DFT results

a free-standing (001) film of 6 cation layers cut from non-polar orthorhombic (Pbcn) HfO2 (indexed on a 4.9 × 5.7 × 5.2 Å cell, with 1 H2O taken up on each face per 28 Å² cell) was studied in HSE06 on r2SCAN+rVV10 geometries (remark: not checked against measurements; sensitive to the arrangement of H; the k-mesh can miss a band edge), where its electron affinity (from the bulk band edge, mean of both faces) equals 1.04 eV.
gaseous Ir(dmae)⁻ (quartet, anion of: (2-dimethylaminoethoxo)iridium) was studied in ωB97M-V//ωB97X-D3(BJ) (remark: a ground state's spin is unsure), where its electronic energy of the doublet relative to the quartet equals 0.14 eV.